First-principles data

At the ωB97M-V/SMD//B3LYP-D4 level, the third transition state in the aqueous cleavage of the Si-O bond of SiF3-OSi(OH)3 (a cluster model of SiO2) by water (2 further explicit waters, in pure water, associative path; at this point: H transfer) shows a Si-O Wiberg bond order (bond to the leaving group) of 0.45, an intrinsic atomic orbital charge on the central Si of 2.03 e and an intrinsic atomic orbital charge on the leaving O of -0.93 e.
According to ωB97M-V/SMD//B3LYP-D4, the intermediate in the aqueous cleavage of the Si-O bond of Si(CH3)2-O in the ring Si(CH3)2O(SiH2O)3 (a cluster model of a low-k organosilicate) by F⁻ (3 further explicit waters, etchant at 1 mol/L, associative path; at this point: adduct) has a Si-O Wiberg bond order (bond to the leaving group) of 0.46, an intrinsic atomic orbital charge on the central Si of 1.68 e, an intrinsic atomic orbital charge on the leaving O of -1.01 e and a Si-F Wiberg bond order (new bond) of 0.39.
According to ωB97M-V/SMD//B3LYP-D4, the third transition state in the aqueous cleavage of the Si-O bond of Si(C(CH3)3)(OH)2-OSiH3 (a cluster model of a low-k film or a silane's monolayer) by HF (3 further explicit waters, etchant at 1 mol/L, associative path; at this point: Si-O breaks) has a Si-O Wiberg bond order (bond to the leaving group) of 0.18, an intrinsic atomic orbital charge on the central Si of 1.82 e and an intrinsic atomic orbital charge on the leaving O of -0.87 e.
At the ωB97M-V/SMD//B3LYP-D4 level, the second intermediate in the aqueous cleavage of the Si-O bond of SiF3-OSn(OH)3 (a cluster model of a silicate of Sn) by water (3 further explicit waters, in pure water, associative path; at this point: adduct) shows a Si-O Wiberg bond order (bond to the leaving group) of 0.76, an intrinsic atomic orbital charge on the central Si of 1.98 e and an intrinsic atomic orbital charge on the leaving O of -1.04 e.
According to ωB97M-V/SMD//B3LYP-D4, the third intermediate in the aqueous cleavage of the Si-O bond of SiF3-OAl(OH)3⁻ (a cluster model of a silicate of Al) by HF2⁻ (3 further explicit waters, etchant at 1 mol/L, associative path; at this point: adduct) (remark: continuum solvation is poor at so high a charge) has a Si-O Wiberg bond order (bond to the leaving group) of 0.41, an intrinsic atomic orbital charge on the central Si of 1.98 e and an intrinsic atomic orbital charge on the leaving O of -0.85 e.
At the ωB97M-V/SMD//B3LYP-D4 level, the first intermediate in the aqueous cleavage of the Si-O bond of Si(OPO(OH)2)(OSiH3)2-OSiH3 (a cluster model of SiO2) by HF2⁻ (3 further explicit waters, etchant at 1 mol/L, associative path; at this point: adduct) shows a Si-O Wiberg bond order (bond to the leaving group) of 0.68.
At the ωB97M-V/SMD//B3LYP-D4 level, the second activated complex formed as H3PO4 splits the silicon–oxygen bond of Si(OSiH3)F2-OSiH3 (a cluster mimicking SiO2) in aqueous solution (2 further explicit waters, etchant at 1 mol/L, associative path; at this point: H transfer) shows a Si-O Wiberg bond order (bond to the leaving group) of 0.47, an intrinsic atomic orbital charge on the central Si of 1.98 e and an intrinsic atomic orbital charge on the leaving O of -0.91 e.
At the ωB97M-V/SMD//B3LYP-D4 level, the second transition state in the aqueous cleavage of the Si-O bond of Si(NH2)3-OSiH3 (a cluster model of silicon oxynitride) by water (helped by NH3) (3 further explicit waters, etchant at 1 mol/L, associative path; at this point: H transfer) shows a Si-O Wiberg bond order (bond to the leaving group) of 0.52, an intrinsic atomic orbital charge on the central Si of 1.75 e and an intrinsic atomic orbital charge on the leaving O of -1.04 e.
At the ωB97M-V/SMD//B3LYP-D4 level, the third transition state in the aqueous cleavage of the Si-O bond of SiF3-OSiH3 (a cluster model of SiO2) by H2F3⁻ (3 further explicit waters, etchant at 1 mol/L, associative path; at this point: Si-O breaks) shows a Si-O Wiberg bond order (bond to the leaving group) of 0.04, an intrinsic atomic orbital charge on the central Si of 2.08 e and an intrinsic atomic orbital charge on the leaving O of -0.89 e.
At the ωB97M-V/SMD//B3LYP-D4 level, TS4 of Si-O bond breaking in SiF3-OSiH3 (SiO2 cluster model) by the OH⁻ anion in water (4 further explicit waters, etchant at 1 mol/L, associative path; at this point: H transfer) shows a Si-O Wiberg bond order (bond to the leaving group) of 0.43, an intrinsic atomic orbital charge on the central Si of 1.92 e and an intrinsic atomic orbital charge on the leaving O of -0.92 e.
At the ωB97M-V/SMD//B3LYP-D4 level, the second intermediate in the aqueous cleavage of the Si-O bond of Si(OH)F2-OH by F⁻ (3 further explicit waters, etchant at 1 mol/L, associative path; at this point: adduct) shows a Si-O Wiberg bond order (bond to the leaving group) of 0.40 and an intrinsic atomic orbital charge on the leaving O of -0.73 e.